Computed values

We ran RPBE//rev-vdW-DF2 on adsorbed oxygen atoms on the Al/Cu-terminated η2-CuAl(001) surface, indexed with b < c < a (lateral cell area: 1.23 nm²) (remark: not checked against measurements; lies above a mixture of thinner and denser layers in rev-vdW-DF2) and found that its E_f per adsorbate at 2.4 nm⁻² (average, referenced to O₂(g)) is -3.40 eV.
When atomic phosphorus adsorbed as a layer on Rh(100) (lateral cell area: 1.16 nm²) is calculated with RPBE//rev-vdW-DF2, the E_form per adsorbate (mean, 10.3 nm⁻², reference states PH₃(g), H₂(g)) is -1.54 eV and the E_form per adsorbate (mean, 13.8 nm⁻², reference states PH₃(g), H₂(g)) is -1.01 eV.
When an adlayer of Al(CH3) on Al-terminated D023-ZrAl3(110) (1.47 nm² cell) is calculated with RPBE//rev-vdW-DF2 (remark: not checked against measurements), the mean energy of formation per adsorbate from Al(s), CH₄(g) and H₂(g) at 0.7 per nm² is 0.35 eV, the mean energy of formation per adsorbate from Al(s), CH₄(g) and H₂(g) at 4.1 per nm² is 0.38 eV, the mean energy of formation per adsorbate from Al(s), CH₄(g) and H₂(g) at 5.4 per nm² is 0.38 eV, the mean energy of formation per adsorbate from Al(s), CH₄(g) and H₂(g) at 8.2 per nm² is 0.61 eV, the mean energy of formation per adsorbate from Al(s), CH₄(g) and H₂(g) at 9.5 per nm² is 0.81 eV and the mean energy of formation per adsorbate from Al(s), CH₄(g) and H₂(g) at 10.2 per nm² is 0.91 eV.
When surface-bound Al(CH₃) on the mixed Al/Ru-terminated (110) plane of RuAl (lateral cell area: 1.01 nm²) is calculated with r2SCAN+rVV10//rev-vdW-DF2 (remark: not checked against measurements; a forced packing, past saturation; the slab's lower magnetic state isn't used), the mean energy of formation per adsorbate from Al(s), CH₄(g) and H₂(g) at 10.9 per nm² is -0.66 eV and the mean energy of formation per adsorbate from Al(s), CH₄(g) and H₂(g) at 11.8 per nm² is -0.33 eV.
We ran r2SCAN+rVV10//rev-vdW-DF2 on an adlayer of iPr-amd on Al/Cu-terminated θ-CuAl2(101) (1.88 nm² cell, iPr-amd: N,N'-diisopropylacetamidinate) (remark: not checked against measurements) and found that its adlayer energy of formation normalized per adsorbate, 0.5 adsorbates per nm², reference gases CH₄, NH₃ and H₂ is 5.87 eV, its adlayer energy of formation normalized per adsorbate, 1.1 adsorbates per nm², reference gases CH₄, NH₃ and H₂ is 5.94 eV and its adlayer energy of formation normalized per adsorbate, 1.6 adsorbates per nm², reference gases CH₄, NH₃ and H₂ is 6.09 eV.
We ran rev-vdW-DF2 on an adlayer of Cp on Al-terminated NiAl(100) (lateral cell area: 1.0 nm²) (remark: not checked against measurements) and found that its E_form per adsorbate (mean, 1.0 nm⁻², reference states CH₄(g), H₂(g)) is 3.73 eV, its E_form per adsorbate (mean, 2.0 nm⁻², reference states CH₄(g), H₂(g)) is 3.78 eV, its E_form per adsorbate (mean, 3.0 nm⁻², reference states CH₄(g), H₂(g)) is 3.83 eV and its E_form per adsorbate (mean, 4.0 nm⁻², reference states CH₄(g), H₂(g)) is 4.49 eV.
When surface-bound SiH on the mixed Si/Ti-terminated (0001) plane of Ti₅Si₃ (lateral cell area: 1.44 nm²) is calculated with RPBE//rev-vdW-DF2 (remark: not checked against measurements; the program warned about an electronic state), the E_form per adsorbate (mean, 0.7 nm⁻², reference states SiH₄(g), H₂(g)) is -0.44 eV, the E_form per adsorbate (mean, 4.2 nm⁻², reference states SiH₄(g), H₂(g)) is -0.44 eV and the E_form per adsorbate (mean, 13.9 nm⁻², reference states SiH₄(g), H₂(g)) is -0.03 eV.
When an adlayer of Cp on Al-terminated Ni₂Al₃(101̄1) (lateral cell area: 1.93 nm²) is calculated with RPBE//rev-vdW-DF2 (remark: not checked against measurements; at best metastable in rev-vdW-DF2; a forced packing, past saturation), the E_form per adsorbate (mean, 6.2 nm⁻², reference states CH₄(g), H₂(g)) is 8.06 eV.